Calculated properties

Mg3Sn3O6N2 (space group #166), (01-12) facet; DFT (r2SCAN); surface energy γ 1.39 J m⁻²